DFT results

Crystal	System	Functional	Remark	Result
surface reaction CH3C(C)CH2_ads → CH3C(C)CH_ads + H_ads on single-crystal Ru(0001)	-	r2SCAN+rVV10//rev-vdW-DF2	the same calculation in rev-vdW-DF2 missed its lab check	activation barrier from the adsorbed reactant 0.34 eV
N-N bond scission in adsorbed N2 to give 2 N* on Rh(111) precovered by 9.9 O nm⁻²	1.01 nm² cell	RPBE//rev-vdW-DF2	the barrier may be too high, as the path starts above the reactants' lowest state; the layer rearranges into a higher form than its reference, and a lower one may exist; the search may have missed a lower arrangement of the layer	activation barrier from the adsorbed reactant 4.52 eV; energy of the transition state relative to the gas-phase reactant 4.58 eV
the reaction Mo((CH3)3CN)(N(CH3)2)2* → Mo((CH3)3CN)(N(CH3)2)* + N(CH3)2* on Mo(111)	-	optB88-vdW//rev-vdW-DF2	the same calculation in rev-vdW-DF2 missed its lab check	activation barrier from the adsorbed reactant 0.24 eV
CH3C* → CH2C* + H* on C49 TiSi2(021) (Si-terminated, a < c < b setting)	-	rev-vdW-DF2	this method missed its lab check	activation barrier from the adsorbed reactant 1.06 eV
the reaction Si(CH3)2(OC(CH3)(CHC(CH3)(O)))* → Si(CH3)(OC(CH3)(CHC(CH3)(O)))* + CH3* on Ir(111)	-	optB88-vdW//rev-vdW-DF2	the same calculation in rev-vdW-DF2 missed its lab check	activation barrier from the adsorbed reactant 0.42 eV
the reaction CHCCH* → CHC* + CH* on Si-terminated hexagonal MoSi2(10-11)	-	r2SCAN+rVV10//rev-vdW-DF2	the same calculation in rev-vdW-DF2 missed its lab check	activation barrier from the adsorbed reactant 1.93 eV